Within HSE06, the (101̄0) surface plane of ZrCoC [P6̄2m, hexagonal] (15.4 Å thick film) (remark: doubtful: the cells may be in different spin or electronic states, so their differences needn't come from the stated change) is found to have a DOS near EF (about ±0.2 eV) of 0.116 states/eV per atom, a spin polarization near EF of 85.20 % and a largest on-site spin moment of 1.838 μB. Within HSE06, the (1 1 0) surface plane of La₅As₄Bi [I4/mmm, tetragonal] (6.2 Å thick film) is found to have a calculated minimum direct band gap of 0.316 eV. Within r2SCAN+rVV10, In on the Mo site in CrV₂MoO₆ [R3, rhombohedral] (1/4 substitution) (remark: not the ground state; doubtful) is found to have a cell spin magnetic moment of 19 μB and a largest on-site spin moment of 2.496 μB. Within r²SCAN, SrAlGa₅ [P4mm, tetragonal] is found to have a density of 5.201 g/cm^3, a mean NN distance of 2.605 angstrom, a unit-cell edge length a of 4.359 angstrom, a c lattice constant of 7.782 angstrom, a mean separation ⟨d⟩ between gallium and its 3 closest neighbors of 2.545 angstrom and a mean separation ⟨d⟩ between aluminum and its 3 closest neighbors of 2.574 angstrom. Within GGA-PBEsol, the (1 1 0) surface plane of Sr₄PbS₅ [I4/m, tetragonal] (6.7 Å thick film) is found to have an E_surf of 0.72 J/m^2. Within SevenNet-0 (machine-learned potential), MgPt₅Pd₂ [I4/mmm, tetragonal] is found to have a polycrystalline shear modulus in the Voigt-Reuss-Hill approximation of 43.50 GPa, an E_VRH of 121.0 GPa, a second-order elastic constant C11 of 219.8 GPa, a second-order elastic constant C12 of 170.6 GPa, a second-order elastic constant C13 of 167.6 GPa and a second-order elastic constant C33 of 211.4 GPa. Within r²SCAN, Sc₃SeTeS [C2/c, monoclinic] is found to have a formation energy of -1.70 eV per atom. CaMg₃F₈ [Immm, orthorhombic] was studied in HSE06, where its volume per atom equals 12.2 A^3/atom. Within PBEsol+SOC, Ti₂RhNiSb₂ [R3m, rhombohedral] is found to have a DOS near EF (about ±0.2 eV) of 0.905 states/eV per atom. Cr on the Fe site (next to 2 Co, 4 Fe, 2 Ni and 4 Pt) in Fe₆Co₃Pt₄Ni₃ [Cmmm, orthorhombic] (1/12 substitution) was studied in GGA-PBEsol (remark: doubtful), where its DOS near EF (about ±0.4 eV) equals 0.912 states/eV per atom, its spin polarization near EF equals -33.53 %, its cell spin magnetic moment equals 43.26 μB and its largest on-site spin moment equals 2.799 μB. Within r2SCAN+D3(BJ)-ATM, the (112̄0) surface plane of MgV₄GaC₂ [P6̄m2, hexagonal] (5.8 Å thick film) is found to have an E_surf of 2.89 J/m^2. TiV₂Ag₄ [I4mm, tetragonal] was studied in r²SCAN, where its DOS near EF (about ±0.4 eV) equals 0.708 states/eV per atom, its spin polarization near EF equals 13.12 % and its largest on-site spin moment equals 2.379 μB. Within LDA, Re on the Ge site (site 1 of 3) in triclinic CaGe₂O₅ (1/8 substitution) is found to have a cell spin magnetic moment of 2.99 μB and a largest on-site spin moment of 2.090 μB. Sc₂CuS [Cmcm, orthorhombic] was studied in r2SCAN+D3(BJ)-ATM, where its volume per atom equals 17.5 A^3/atom. Within r²SCAN, a neutral Zn-site vacancy in ordered Mg₀.₇₅Zn₀.₂₅O [Imm2, orthorhombic] (32-atom simulation cell) is found to have a mean outward displacement of first-shell atoms from the defect site of 0.132 angstrom and a maximum atomic displacement in the host lattice of 0.169 angstrom. Ge on the Ga site in Y₂Ir₃Ga [R3̄m, rhombohedral] (1/4 substitution) was studied in LDA (remark: doubtful: it includes the strain energy of another functional's geometry), where its substitution energy E_sub equals -0.06 eV.